First-principles data

CaAt₂ (calcium astatide) (space group P-3m1); LDA (VWN); theoretical min. direct gap: 2.791 eV
SiSe₂ (silicon(IV) selenide) (space group I-42d); SCAN0; theoretical min. direct gap: 4.051 eV